Compound & Space group & Theory & Remark & ΔH$_f$ [eV per atom] \\
\hline
Ca$_2$Cs$_2$PAs & I$\bar{4}$m2 & MACE-MPA-0 (machine-learned potential) & - & -0.83 \\
Li2MgCdBi2 & P-4m2 & PBEsol+D3(BJ) & - & -0.33 \\
tin tungsten selenide Sn$_3$WSe$_8$ & R$\bar{3}$m & PET-MAD-S 1.6 (machine-learned potential) & doubtful: it includes the strain energy of another functional's geometry & -0.37 \\
SnHg$_3$Se$_2$Br$_6$ & C2/m & PET-MAD-S 1.6 (machine-learned potential) & - & -0.66 \\
SnWS$_2$Se$_2$ & P$\bar{3}$m1 & hybrid DFT (HSE06) & doubtful: it includes the strain energy of another functional's geometry & -0.27 \\
Pb2Cu2Cr2TeS5 & Pm & PET-OMat-S (machine-learned potential) & - & -0.40 \\
InAsS2 & R-3m & MACE-MPA-0 (machine-learned potential) & - & -0.09 \\
Y$_4$CSn$_2$ & I4/mmm & SevenNet-l3i5 (machine-learned potential) & - & -0.69 \\
Mo$_2$W$_2$SeTe$_7$ & Cm & r2SCAN+rVV10 & - & -0.24 \\
IrNiCu2 & C2/m & SCAN+rVV10 & doubtful: it includes the strain energy of another functional's geometry & 0.05 \\
CrZnSi$_4$O$_{10}$ & P4/ncc & DFT (PBEsol) & - & -2.43 \\
tin zinc selenide Sn$_3$ZnSe$_4$ & R$\bar{3}$m & DFT (PBEsol) & - & -0.41 \\
Ca-Ir-Au compound CaIrAu & Imma & optPBE-vdW & - & -0.53 \\
Co-Ag compound Co$_5$Ag$_3$ & Pmm2 & MACE-MPA-0 (machine-learned potential) & - & 0.39 \\
niobium silicide NbSi & P6$_3$/mmc & optB88-vdW & doubtful: it includes the strain energy of another functional's geometry & -0.21 \\
Ag$_2$Cs$_4$AsSb & Amm2 & DFT (r2SCAN) & - & -0.50 \\